First-principles data

Ru(0001) surface with a monolayer of hydrogen adsorbed at fcc hollow sites, C atom (in C12H33HfN4, which has no bond to the surface; bonded to 2 H, N and C; C-N 1.50 Å, C-C 1.51 Å; one of 3 alike) of reacted Hf(NEtMe)4 (turned into C12H33HfN4 (with H from the slab, with no bond to the surface)), adsorption density 0.63 nm⁻² by PBEsol ΔSCF on r2SCAN+rVV10 geometries (remark: its lab check passed, but had no case like this; other products may be lower; the hole is probably overscreened in this small cell) → BE(C 1s) relative to the Fermi edge with single-line experimental calibration 286.56 eV